| Crystal | Case | Method | Remark | Result |
|---|---|---|---|---|
| a-HfO₂/a-InGa₃Zn₂O₈ interface with a nearby oxygen vacancy | at a depth of 5.0 Å in amorphous InGa₃Zn₂O₈ from interface 1, with 2 Ga and 1 Zn nearest neighbors | hybrid DFT (HSE06) | one site in one model; a metastable level; the glass itself may hold the carrier; this method missed its lab check | +1/0 trap level above the valence band edge of amorphous InGa₃Zn₂O₈ 2.52 eV; CTL (+1/0) depth below the a-InGa₃Zn₂O₈ CBM 0.34 eV; +1/0 trap level above the valence band edge of amorphous HfO₂ 2.11 eV; CTL (+1/0) depth below the a-HfO₂ CBM 3.44 eV |
| an O vacancy with 2 N in place of 2 O beside it near the interface of amorphous Al2O3 on amorphous InGa3Zn2O8 | 0.3 Å into the amorphous InGa3Zn2O8 from interface 1 | TASK | one site in one model; the same calculation in HSE06 missed its lab check | 0/-2 trap level above the valence band edge of amorphous InGa₃Zn₂O₈ 2.63 eV |